First-principles data

| formula | symmetry | case | functional | remark | result |
|---|---|---|---|---|---|
| monoclinic HfO2 | P21/c | Y on Hf's site, charge 0, spin 1/2, about C1 symmetry, nucleus: O with 3 Hf at 2.05 to 2.16 Å, 2.62 Å from the atom with the most spin | r²SCAN on HSE06 geometries | a lower, rearranged state exists; in a test radical the isotropic part was over 25% off the all-electron value | a_iso(¹⁷O) -19.6 MHz; electron–nuclear dipolar coupling constant T for ¹⁷O (A∥ = A_iso + 2T) -17.9 MHz |
| InGaZnO4 (IGZO) | #10 | N_O, Ga and Zn ordered in rows, charge +1, spin 1, on the O site with 2 Ga and 2 Zn at a mean 1.99 Å, about Cs symmetry, nucleus: O with 2 Ga at 1.88 to 1.94 Å and 1 Zn at 2.05 Å, 2.83 Å from the atom with the most spin, mean of 2 alike | PBEsol on HSE06 geometries | this charge is never the stable one | a_iso(¹⁷O) -4.56 MHz; electron–nuclear dipolar coupling constant T for ¹⁷O (A∥ = A_iso + 2T) -5.71 MHz; Voronoi spin population of the atom 0.073 electrons |
| wurtzite zinc oxide | - | Sn_Zn-V_Zn, charge +2, spin 1, about Cs symmetry, nucleus: O with 4 Zn at 1.95 to 1.99 Å, 3.02 Å from the atom with the most spin, mean of 2 alike | PBEsol on HSE06 geometries | - | a_iso(¹⁷O) -0.49 MHz; electron–nuclear dipolar coupling constant T for ¹⁷O (A∥ = A_iso + 2T) -2.97 MHz; nuclear quadrupole coupling constant of ¹⁷O -0.62 MHz; Voronoi spin population of the atom 0.042 electrons |
| alpha-quartz silica | #154 | Al_Si-H_i, charge -1, spin 1/2, about C1 symmetry, nucleus: O with 1 Si at 1.57 Å and 1 Al at 1.73 Å, 2.24 Å from the atom with the most spin | DD-PBE0 on HSE06 geometries | this charge is never the stable one | a_iso(¹⁷O) -45.0 MHz; electron–nuclear dipolar coupling constant T for ¹⁷O (A∥ = A_iso + 2T) -5.53 MHz; nuclear quadrupole coupling constant of ¹⁷O -3.82 MHz; Voronoi spin population of the atom 0.032 electrons |
| α-alumina | - | N_i, charge +1, spin 1, about C1 symmetry, nucleus: O with 4 Al at 1.85 to 2.00 Å, 2.34 Å from the atom with the most spin | r²SCAN on HSE06 geometries | a lower, rearranged state exists; the ground state is unsure; in a test radical the isotropic part was over 25% off the all-electron value | a_iso(¹⁷O) -8.63 MHz; electron–nuclear dipolar coupling constant T for ¹⁷O (A∥ = A_iso + 2T) -4.54 MHz |
| bixbyite indium oxide | #206 | Ca_In, charge +1, spin 1, on the In site with 6 O at a mean 2.18 Å, about Ci symmetry, nucleus: O with 4 In at 2.12 to 2.25 Å, 2.73 Å from the atom with the most spin, mean of 2 alike | r²SCAN on HSE06 geometries | a lower, rearranged state exists; in a test radical the isotropic part was over 25% off the all-electron value | a_iso(¹⁷O) -5.36 MHz; electron–nuclear dipolar coupling constant T for ¹⁷O (A∥ = A_iso + 2T) -8.43 MHz |
| rutile (titanium dioxide) | - | V_Ti, charge 0, spin 1, about C1 symmetry, nucleus: O with 3 Ti at 1.93 to 2.05 Å, 2.65 Å from the atom with the most spin | r²SCAN on HSE06 geometries | the state is in doubt; in a test radical the isotropic part was over 25% off the all-electron value | a_iso(¹⁷O) -3.24 MHz; electron–nuclear dipolar coupling constant T for ¹⁷O (A∥ = A_iso + 2T) -2.38 MHz |
| hafnon (hafnium silicate) | - | V_Hf-H_i, charge 0, spin 1/2, about C1 symmetry, nucleus: O with 1 Si at 1.61 Å and 2 Hf at 2.13 to 2.27 Å, 2.73 Å from the atom with the most spin | PBEsol on HSE06 geometries | this charge is never the stable one | a_iso(¹⁷O) -0.58 MHz; electron–nuclear dipolar coupling constant T for ¹⁷O (A∥ = A_iso + 2T) -6.74 MHz; Voronoi spin population of the atom 0.040 electrons |
| baddeleyite (zirconia) | - | Fe_Zr, charge +2, spin 3, about C1 symmetry, nucleus: O with 1 Fe at 2.06 Å and 3 Zr at 2.12 to 2.24 Å, 2.06 Å from the atom with the most spin | r²SCAN on HSE06 geometries | in a test radical the isotropic part was over 25% off the all-electron value | a_iso(¹⁷O) -12.6 MHz; electron–nuclear dipolar coupling constant T for ¹⁷O (A∥ = A_iso + 2T) -2.84 MHz |
| ordered Hf0.5Zr0.5O2 | #7 | Ti_Hf, polar orthorhombic phase, Hf and Zr in alternate (001) planes, charge -1, spin 1/2, about C1 symmetry, nucleus: O with 1 Ti at 2.03 Å and 2 Zr at 2.03 to 2.15 Å, 2.03 Å from the atom with the most spin | DFT-HSE06 | - | a_iso(¹⁷O) 3.30 MHz; electron–nuclear dipolar coupling constant T for ¹⁷O (A∥ = A_iso + 2T) -0.66 MHz; nuclear quadrupole coupling constant of ¹⁷O 1.52 MHz; η_Q 0.72; Voronoi spin population of the atom -0.003 electrons; atomic s spin population ρ_s (PAW sphere) -0.001 electrons |
| cubic yttrium oxide | #206 | V_O, charge -1, spin 1/2, about C1 symmetry, nucleus: O with 4 Y at 2.21 to 2.29 Å, 4.54 Å from the atom with the most spin | DD-PBE0 on HSE06 geometries | - | a_iso(¹⁷O) -10.7 MHz; electron–nuclear dipolar coupling constant T for ¹⁷O (A∥ = A_iso + 2T) -2.54 MHz; Voronoi spin population of the atom 0.051 electrons |
| β-gallium oxide | #12 | Ni_Ga, charge -1, spin 1, on the Ga site with 6 O at a mean 2.00 Å, about Cs symmetry, nucleus: O with 2 Ga at 1.80 Å and 1 Ni at 2.01 Å, 2.01 Å from the atom with the most spin | DFT-HSE06 | - | a_iso(¹⁷O) -28.7 MHz; electron–nuclear dipolar coupling constant T for ¹⁷O (A∥ = A_iso + 2T) -3.33 MHz; nuclear quadrupole coupling constant of ¹⁷O 6.52 MHz; η_Q 0.26; Voronoi spin population of the atom 0.030 electrons; atomic s spin population ρ_s (PAW sphere) 0.006 electrons |
| rutile tin dioxide | - | Si_Sn, charge +1, spin 1/2, about C2v symmetry, nucleus: O with 1 Si at 1.82 Å and 2 Sn at 2.12 to 2.14 Å, 2.64 Å from the atom with the most spin, mean of 4 alike | r²SCAN on HSE06 geometries | in a test radical the isotropic part was over 25% off the all-electron value | a_iso(¹⁷O) -5.22 MHz; electron–nuclear dipolar coupling constant T for ¹⁷O (A∥ = A_iso + 2T) -8.11 MHz |
| Si2N2O | Cmc21 | B on Si's site next to interstitial H, charge +1, spin 1/2, about C1 symmetry, nucleus: O with 1 B at 1.43 Å and 1 Si at 1.64 Å, 2.45 Å from the atom with the most spin | DFT-HSE06 | - | a_iso(¹⁷O) -17.8 MHz; electron–nuclear dipolar coupling constant T for ¹⁷O (A∥ = A_iso + 2T) -7.09 MHz; nuclear quadrupole coupling constant of ¹⁷O -6.64 MHz; η_Q 0.18; Voronoi spin population of the atom 0.039 electrons; atomic s spin population ρ_s (PAW sphere) 0.002 electrons |